GeSiCSn (space group P3m1), (11-20) surface, 7.4 Å film by PBEsol+D3 (remark: doubtful: it includes the strain energy of another functional's geometry) => surface energy 1.05 J/m²
monoclinic SnZnAsP (space group Cc) by DFT-PBEsol => shear modulus (Hill average) 36.57 GPa, Young's modulus (Hill average) 92.78 GPa, Poisson's ratio (Hill average) 0.269, longitudinal speed of sound in a polycrystal 4.759 km/s, transverse speed of sound in a polycrystal 2.677 km/s, elastic Debye temperature 309.2 K
monoclinic ordered Mo0.5W0.5O2 (space group Pc) by DFT-r2SCAN => energy of formation -2.12 eV per atom
CoPtCu (space group P3m1) by DFT-r2SCAN => net moment 0.72 μB per atom
monoclinic ordered W0.5Mo0.5S2 (space group Cm), two-dimensional structure, 1 ML by DFT (LDA) => ionization potential 6.02 eV
WMoSSe3 (space group P3m1) by DFT-HSE06 => calculated widest gap near the Fermi level 1.198 eV, calculated gap between filled and empty levels 1.198 eV
rhombohedral YKS2 (space group R-3m), (11-20) surface plane, t_film = 6.1 Å by HSE06@PBE => calculated smallest direct gap 3.048 eV
CoNiB2 (space group Pmn21), (100) surface, 5.9 Å film by MACE-MPA-0 (machine-learned potential) => surface energy 2.57 J/m²